{"compound": "Bi2OS2", "space_group": "Cmcm", "method": "r2SCAN+D4", "density [g/cc]": 7.58, "E_hull (compound itself excluded from the hull) [meV atom⁻¹]": 21}
{"compound": "Hf2N2Po", "space_group": "P-4m2, tetragonal", "method": "r2SCAN", "density [g/cc]": 9.90, "atomization energy per atom [eV per atom]": 6.37}
{"compound": "Al2CaLi2MgN4", "space_group": "Pc, monoclinic", "method": "r2SCAN", "density [g/cc]": 2.93, "E_hull (compound itself excluded from the hull) [meV atom⁻¹]": 42, "atomization energy per atom [eV per atom]": 4.47}
{"compound": "NbP4Sc3", "space_group": "Pm-3m, cubic", "method": "r2SCAN", "density [g/cc]": 4.09, "E_hull (compound itself excluded from the hull) [meV atom⁻¹]": 108, "atomization energy per atom [eV per atom]": 5.44, "density of states at the Fermi energy [per eV per atom]": 0.36}
{"compound": "CuAu-ordered CuInS2", "space_group": "P-4m2", "method": "r2SCAN", "density [g/cc]": 4.74, "E_hull (compound itself excluded from the hull) [meV atom⁻¹]": -42, "atomization energy per atom [eV per atom]": 3.69, "expt.": "CuInS2 (chalcopyrite, I-42d): density = 4.75 g/cm³"}
{"compound": "Ba24Ca47P46Si3", "space_group": "P31m, trigonal", "method": "LAK", "density [g/cc]": 2.96, "E_hull (compound itself excluded from the hull) [meV atom⁻¹]": 35}
{"compound": "Cr5MnO28ReSc4", "space_group": "P1, triclinic", "method": "r2SCAN+rVV10", "density [g/cc]": 3.08, "atomization energy per atom [eV per atom]": 5.49}
{"compound": "Ge2La3", "space_group": "R-3, rhombohedral", "method": "r2SCAN", "density [g/cc]": 6.07, "atomization energy per atom [eV per atom]": 4.77, "density of states at the Fermi energy [per eV per atom]": 0.401}
{"compound": "B24CuN24", "space_group": "P-31m, trigonal", "method": "r2SCAN+D4", "density [g/cc]": 2.54}
{"compound": "Au2B4TaTi2", "space_group": "P21/m, monoclinic", "method": "r2SCAN", "density [g/cc]": 11.26, "E_hull (compound itself excluded from the hull) [meV atom⁻¹]": 84, "atomization energy per atom [eV per atom]": 6.19, "density of states at the Fermi energy [per eV per atom]": 0.42}
{"compound": "Hf15MoO48Ti7W", "space_group": "Cmm2, orthorhombic", "method": "r2SCANh", "density [g/cc]": 7.95}
{"compound": "Ag3SeTaTe3", "space_group": "Cmc21, orthorhombic", "method": "r2SCAN", "density [g/cc]": 6.15, "E_hull (compound itself excluded from the hull) [meV atom⁻¹]": 10, "atomization energy per atom [eV per atom]": 3.56}
{"compound": "AgBaGeKTe4", "space_group": "I222, orthorhombic", "method": "r2SCAN+rVV10", "density [g/cc]": 5.61, "atomization energy per atom [eV per atom]": 3.37}
{"compound": "HfPd6Sn", "space_group": "P4/mmm, tetragonal", "method": "r2SCAN", "density [g/cc]": 12.22, "E_hull (compound itself excluded from the hull) [meV atom⁻¹]": -1, "atomization energy per atom [eV per atom]": 4.98, "density of states at the Fermi energy [per eV per atom]": 0.19}
{"compound": "LuMg2", "space_group": "P4/nmm, tetragonal", "method": "r2SCAN", "density [g/cc]": 5.00, "E_hull (compound itself excluded from the hull) [meV atom⁻¹]": 17, "atomization energy per atom [eV per atom]": 2.62, "density of states at the Fermi energy [per eV per atom]": 0.46}
{"compound": "C27HfV26", "space_group": "Fm-3m, cubic", "method": "r2SCAN", "density [g/cc]": 6.22, "E_hull (compound itself excluded from the hull) [meV atom⁻¹]": 90, "atomization energy per atom [eV per atom]": 6.71, "density of states at the Fermi energy [per eV per atom]": 0.56}
{"compound": "AsGe15MoSi31Sn16", "space_group": "P1, triclinic", "method": "r2SCAN", "density [g/cc]": 4.32, "E_hull (compound itself excluded from the hull) [meV atom⁻¹]": 170, "atomization energy per atom [eV per atom]": 3.97}
{"compound": "CaZn2Ge2", "space_group": "I4/mmm", "method": "PBEsol", "density [g/cc]": 5.57, "E_hull (compound itself excluded from the hull) [meV atom⁻¹]": 15, "density of states at the Fermi energy [per eV per atom]": 0.31}
{"compound": "Tl23Ga(P2O7)6", "space_group": "P31m", "method": "r2SCAN", "density [g/cc]": 7.41, "E_hull (compound itself excluded from the hull) [meV atom⁻¹]": 24, "atomization energy per atom [eV per atom]": 4.49}
{"compound": "Ba2Sr4Al3Sb3O18", "space_group": "P-3m1", "method": "r2SCAN", "density [g/cc]": 6.02, "E_hull (compound itself excluded from the hull) [meV atom⁻¹]": 41, "atomization energy per atom [eV per atom]": 5.42}
{"compound": "Bi4NaS7", "space_group": "P-3m1, trigonal", "method": "r2SCAN+rVV10", "density [g/cc]": 5.98, "E_hull (compound itself excluded from the hull) [meV atom⁻¹]": 94, "atomization energy per atom [eV per atom]": 3.23, "density of states at the Fermi energy [per eV per atom]": 0.48}
{"compound": "F8Ni5O", "space_group": "P-1, triclinic", "method": "r2SCAN+U", "density [g/cc]": 4.94, "E_hull (compound itself excluded from the hull) [meV atom⁻¹]": 61}
{"compound": "Co12Ni9Te4", "space_group": "Cmcm", "method": "r2SCAN", "density [g/cc]": 8.09, "E_hull (compound itself excluded from the hull) [meV atom⁻¹]": 42, "atomization energy per atom [eV per atom]": 4.34, "density of states at the Fermi energy [per eV per atom]": 0.59}
{"compound": "AlDy4Ir", "space_group": "F-43m, cubic", "method": "r2SCAN", "density [g/cc]": 9.52, "density of states at the Fermi energy [per eV per atom]": 0.59}
{"compound": "NiTi7O16", "space_group": "P21/m", "method": "r2SCAN", "density [g/cc]": 4.02, "E_hull (compound itself excluded from the hull) [meV atom⁻¹]": 47, "atomization energy per atom [eV per atom]": 6.43}
{"compound": "stannite Cu2CdSiTe4", "space_group": "I-42m", "method": "r2SCAN+rVV10", "density [g/cc]": 5.86, "E_hull (compound itself excluded from the hull) [meV atom⁻¹]": 8, "atomization energy per atom [eV per atom]": 3.26, "expt.": "density = 5.86 g/cm³ (stannite, 300 K, X-ray)"}
{"compound": "C9CsGaSbTe", "space_group": "Cm, monoclinic", "method": "r2SCAN+rVV10", "density [g/cc]": 3.77, "E_hull (compound itself excluded from the hull) [meV atom⁻¹]": 80, "atomization energy per atom [eV per atom]": 6.18, "density of states at the Fermi energy [per eV per atom]": 0.07}
{"compound": "Cr8Mn", "space_group": "I4/mmm, tetragonal", "method": "r2SCAN", "density [g/cc]": 6.62, "E_hull (compound itself excluded from the hull) [meV atom⁻¹]": 18, "atomization energy per atom [eV per atom]": 3.44, "density of states at the Fermi energy [per eV per atom]": 0.37}
{"compound": "NaW2O5(AsO4)", "space_group": "P212121", "method": "r2SCAN", "density [g/cc]": 5.71, "E_hull (compound itself excluded from the hull) [meV atom⁻¹]": -4, "atomization energy per atom [eV per atom]": 5.55}
{"compound": "AsO3Sc", "space_group": "P6322, hexagonal", "method": "r2SCAN+rVV10", "density [g/cc]": 3.86, "E_hull (compound itself excluded from the hull) [meV atom⁻¹]": 60, "atomization energy per atom [eV per atom]": 5.72}
{"compound": "Al3MnZr2", "space_group": "R-3m, rhombohedral", "method": "r2SCAN", "density [g/cc]": 5.03, "E_hull (compound itself excluded from the hull) [meV atom⁻¹]": 9, "atomization energy per atom [eV per atom]": 4.77, "density of states at the Fermi energy [per eV per atom]": 0.72}
{"compound": "Ag2Ge13O24", "space_group": "P2/m", "method": "r2SCAN", "density [g/cc]": 6.44, "E_hull (compound itself excluded from the hull) [meV atom⁻¹]": 32, "atomization energy per atom [eV per atom]": 4.83, "density of states at the Fermi energy [per eV per atom]": 0.04}